Compound  Symmetry  Case  Functional  Remark  Result
Si-terminated IrSi(011) slab (axes b < a < c) carrying adsorbed CH2CHCH  -  -  optB88-vdW//rev-vdW-DF2  the same calculation in rev-vdW-DF2 missed its lab check  formation energy with CH4(g) and H2(g) as reference states 2.40 eV
YAuGe  P63mc  r2SCAN structure  PBEsol + Boltzmann transport with a constant mean free path  not checked against measurements  transverse orbital magnetoresistance Δρ/ρ at Bλ = 100 T nm (averaged over three axes) 2.5 %; transverse orbital magnetoresistance Δρ/ρ at Bλ = 1000 T nm (averaged over three axes) 98 %; three-axis-averaged longitudinal orbital magnetoresistance at Bλ = 100 T·nm 0.56 %; three-axis-averaged longitudinal orbital magnetoresistance at Bλ = 1000 T·nm 10 %
an isolated pair of neutral Cd and Te atoms  -  lowest electronic state found, relative to the separate atoms  scalar-relativistic CCSD(T)  not checked against measurements  potential energy of interaction with the atoms 0.7 Å apart 1153.6 eV; potential energy of interaction with the atoms 1 Å apart 288.7 eV; potential energy of interaction with the atoms 1.1 Å apart 182.9 eV; potential energy of interaction with the atoms 1.2 Å apart 116.4 eV; potential energy of interaction with the atoms 1.3 Å apart 74.75 eV; potential energy of interaction with the atoms 1.4 Å apart 48.38 eV
dissociation of Mo(OH)Cl* into MoCl* and OH* on Mo/N-terminated β-Mo2N(001)  -  -  harmonic transition-state theory on RPBE//rev-vdW-DF2  -  lg(k_fwd/s⁻¹) at 200 °C 4.7; lg(k_fwd/s⁻¹) at 300 °C 6.3; lg(k_fwd/s⁻¹) at 400 °C 7.5; log10 of the reverse rate coefficient in s⁻¹ per surface site at 300 °C, for unit coverages of the reacting species 10.4
amorphous InGaZnO_x (In/Ga/Zn molar ratio 4/2/3)  -  O atom (bonded to 1 In, 1 Ga and 1 Zn; 3.52 Å from the defect) at interstitial H (charge -1; as a hydroxyl; nearest metals Zn at 2.3 Å, Zn at 2.5 Å, Zn at 2.7 Å, In at 2.7 Å and In at 2.8 Å)  HSE06 on r²SCAN geometries  such values missed their lab check; a learned potential made the glass; it may ionize in a larger cell; metals trap two of the electrons, and in HSE06 such forms are almost never as stable as charge +1  C_Q (e²qQ/h) of ¹⁷O 5.35 MHz
O added to a threefold-coordinated Si atom (bonded to three C) near the interface of SiO2 with the polar surfaces of 4H-SiC  -  interface 1 (SiO2 on the silicon face, (0001), of 4H-SiC), 0.8 Å into the 4H-SiC  hybrid DFT (HSE06)  one site in one model; the site was built around H, so may be tight; a lower structure may be missing; the passivant also bonds to other atoms; not checked against measurements  passivation energy (negative if exothermic) relative to molecular O2, for EF at the 4H-SiC mid-gap -2.67 eV; passivation reaction energy (negative if exothermic) from H2O, releasing H2 (Fermi level at mid-gap of 4H-SiC) -0.05 eV
ordered Sc0.125Al0.875N  Cm  zirconium replacing scandium (Zr_Sc), ordered compound, μi set to the pure elements  r²SCAN with HSE06 band edges  not checked against measurements  defect formation energy at mid-gap 0.48 eV; defect charge state q (EF at midgap) 1 e
B4 ZnO  -  oxygen vacancy defect (Vac_O), charge +1, spin 1/2, about C3v symmetry, nucleus: Zn with 4 O at 1.96 to 1.97 Å, 3.25 Å from the atom with the most spin  DD-PBE0 on HSE06 geometries  this charge is never the stable one; the isotropic part lacks core polarization  isotropic hyperfine coupling constant of ⁶⁷Zn -4.59 MHz; ⁶⁷Zn anisotropic hyperfine constant b (A∥ = a + 2b) 0.10 MHz
layered hexagonal GaN co-doped with 4.17 cat% Mg and 4.17 cat% Ti, held flat  -  0 GPa, Ga44Mg2Ti2N48 quasirandom supercell, single configuration  r²SCAN+rVV10  -  volume/cation 22.22 Å³; c/a 1.405
dissociative ionization of gaseous AsH2(SiH3) by electron impact to give rearranged AsH(SiH3)⁺, neutral H and 2 outgoing electrons  -  -  r²SCAN-D4//ωB97X-D3(BJ)  not checked against measurements  minimum energy thermochemically required for the reaction at 0 K 11.16 eV
amorphous In-Ga-Zn oxide (In:Ga:Zn = 1:1:2)  -  Ga atom (bonded to 5 O at 1.84 to 2.19 Å), defect-free, quenched sample 3  LAK on r²SCAN geometries  such values missed their lab check; a learned potential made the glass  gallium-71 quadrupolar coupling C_Q -20.1 MHz
180°-twisted heterobilayer of SnS2 atop ZrS2 sliding from the stacking sequence AbC AcB to AbC BaC  -  atomic planes listed from the bottom, A/B/C for anions, layers strained to share one in-plane unit cell  r²SCAN+rVV10  not checked against measurements  sliding barrier (out of AbC AcB stacking) 20.14 meV per unit cell; sliding barrier per area (out of AbC AcB stacking) 1.731 meV/Å²; sliding barrier (out of AbC BaC stacking) 8.23 meV per unit cell; peak interlayer shear stress (out of AbC AcB stacking) 373 MPa
the reaction TiHNF* → TiNF* + H* on N/Ti-terminated TiN(100)  -  -  r²SCAN+rVV10//rev-vdW-DF2  this method puts whole depositions too far uphill  energy of reaction with all species adsorbed separately 1.20 eV
bond scission of adsorbed AlI2 that gives AlI* and I* on copper (111)  -  -  rev-vdW-DF2  this method puts whole depositions too far uphill  energy of reaction with all species adsorbed separately -0.12 eV
neutral H atom interacting with a neutral Hg atom in vacuum  -  lowest-lying state found, measured from the free-atom dissociation limit  scalar-relativistic CCSD(T)  not checked against measurements  potential energy of interaction with the atoms 0.3 Å apart 537.9 eV; potential energy of interaction with the atoms 0.35 Å apart 372.2 eV; potential energy of interaction with the atoms 0.4 Å apart 264.2 eV; potential energy of interaction with the atoms 0.45 Å apart 190.7 eV; potential energy of interaction with the atoms 0.5 Å apart 139.7 eV; potential energy of interaction with the atoms 0.6 Å apart 77.78 eV
a-HfO2 (6.7 OH/nm²)  -  reaction C2H5S* → C2H4 + S* + H* at a full inhibitor layer of ethanethiol (bound by EtSH + OH* → C2H5S* + H2O; 3.3 per nm²), surface cell area 1.19 nm²  transition-state theory on r²SCAN+rVV10  this method missed its lab check on layers' densities and losses; one patch of a glass that a learned potential made; the reference surface relaxed to a lower form; with estimated vibrations  log10 of the forward pre-exponential factor (in s⁻¹) at 250 °C 12.6; log10 of the forward rate coefficient in s⁻¹ at 250 °C -6.0